{"compound": "Ti3InN", "space_group": "Pm-3m", "method": "DFT (r2SCAN)", "formation energy [eV per atom]": -0.98}
{"compound": "magnesium zirconium nitride (MgZr₄N₅)", "space_group": "I4/m", "method": "DFT (r2SCAN)", "formation energy [eV per atom]": -1.83}
{"compound": "Ca₂₃SnGe₄O₃₂", "space_group": "Amm2", "method": "hybrid DFT (HSE06)", "formation energy [eV per atom]": -2.68}
{"compound": "magnesium cadmium selenide (Mg₂CdSe₃)", "space_group": "P6₃mc", "method": "r²SCAN+rVV10", "formation energy [eV per atom]": -1.21}
{"compound": "Rh2AgZn3", "space_group": "P4/mmm", "method": "r²SCAN+rVV10", "formation energy [eV per atom]": -0.35}
{"compound": "lithium copper arsenide (Li₂CuAs)", "space_group": "P6₃/mmc", "method": "DFT (r2SCAN)", "formation energy [eV per atom]": -0.59}
{"compound": "SrIr₄Ge₅As", "space_group": "I222", "system": "non-spin-polarized", "method": "DFT (r2SCAN)", "formation energy [eV per atom]": -0.42}
{"compound": "Y3SiN2", "space_group": "P63/mmc", "method": "DFT-PBEsol", "formation energy [eV per atom]": -1.41}
{"compound": "CuMgVO4", "space_group": "Cmcm", "method": "hybrid DFT (HSE06)", "formation energy [eV per atom]": -2.15}
{"compound": "elpasolite Cs₂NaScF₆", "method": "r²SCAN+rVV10", "formation energy [eV per atom]": -3.64}
{"compound": "hafnium titanium nitride (HfTi₃N₄)", "space_group": "Pm3̄m", "method": "r²SCAN-L", "formation energy [eV per atom]": -1.81}
{"compound": "Pt8Si2P", "space_group": "C2/m", "method": "DFT (r2SCAN)", "formation energy [eV per atom]": -0.47}